4H-SiC (P63mc), F on C's site next to N on C's site, in its lowest form at each charge | DFT-r2SCAN (remark: not checked against measurements) | Ω_rel at q = 0 5.6 Å³ | strain derivative of the formation energy in charge state 0 under tensile biaxial strain in the (001) plane 48 meV/% | rate of change of the formation energy with uniaxial-stress tensile strain along [100], q = 0, lowest value over orientations -40 meV/% | strain sensitivity of the defect formation energy under [100] uniaxial tensile stress, signed maximum over orientations (q = 0) 111 meV/%
monoclinic ZnGaInO4 (P2/m), Se-on-O substitution (Se(O)), with its cations ordered, in its lowest form at each charge | DD-r2SCAN (remark: not checked against measurements) | Ω_rel at q = 0 18.2 Å³ | strain derivative of the formation energy in charge state 0 under tensile biaxial strain in the (001) plane -17 meV/% | strain derivative of the defect formation energy under uniaxial tension along [100], charge state 0 -9 meV/%
body-centered cubic Nb, substitutional Pd impurity (Pd(Nb)) | DFT-PBEsol (remark: this method missed its lab check) | trace of the relaxation volume tensor -3.8 Å³
alpha-Al2O3 (R-3c), Fe on Al's site, in its lowest form at each charge | DFT-r2SCAN (remark: not checked against measurements) | Ω_rel at q = 0 4.3 Å³
zinc-blende SiGe (F-43m), interstitial vanadium (V, which isn't a vacancy), an ordered alloy, in its lowest form at each charge | DFT-r2SCAN (remark: not checked against measurements) | relaxation volume in charge state +2 with the Fermi level at the valence band maximum 10.4 Å³ | relaxation volume for q = +2, EF at the CBM 4.8 Å³ | strain derivative of the defect formation energy, dE_f/dε, for biaxial tension in the (001) plane, q = +2, EF at the VBM -71 meV/% | slope of defect formation energy vs. tensile strain, uniaxial stress along [110], charge +2, Fermi level at the valence band edge -34 meV/%
c-Si, Ta interstitial (Ta(i)), in its lowest form at each charge | DFT-HSE06 | Ω_rel at q = 0 6.4 Å³ | strain derivative of the formation energy in charge state 0 under tensile biaxial strain in the (001) plane -49 meV/% | rate of change of the formation energy with uniaxial-stress tensile strain along [110], q = 0, lowest value over orientations -29 meV/% | strain sensitivity of the defect formation energy under [110] uniaxial tensile stress, signed maximum over orientations (q = 0) -18 meV/%
wurtzite AlN (P63mc), Mg on Al's site next to interstitial H, in its lowest form at each charge | HSEsol (remark: the pair may not be bound; not checked against measurements) | relaxation volume in charge state -2 with the Fermi level at the valence band maximum 9.0 Å³ | relaxation volume for q = -2, EF at the CBM -4.6 Å³ | strain derivative of the defect formation energy, dE_f/dε, for biaxial tension in the (001) plane, q = -2, EF at the VBM -371 meV/% | dE_f/dε for uniaxial stress ∥ [100] (ε > 0 in tension, q = -2, EF = E_VBM, min. over orientations) -135 meV/% | max. dE_f/dε over orientations (uniaxial stress ∥ [100], tensile ε > 0, q = -2, EF = E_VBM) -128 meV/%
C (Fd-3m), Cu on C's site, in its lowest form at each charge | DFT-r2SCAN | relaxation volume in charge state -2 with the Fermi level at the valence band maximum 9.8 Å³ | relaxation volume for q = -2, EF at the CBM 8.2 Å³ | strain derivative of the defect formation energy, dE_f/dε, for biaxial tension in the (001) plane, q = -2, EF at the VBM -493 meV/% | dE_f/dε for uniaxial stress ∥ [110] (ε > 0 in tension, q = -2, EF = E_VBM, min. over orientations) -285 meV/% | max. dE_f/dε over orientations (uniaxial stress ∥ [110], tensile ε > 0, q = -2, EF = E_VBM) -201 meV/%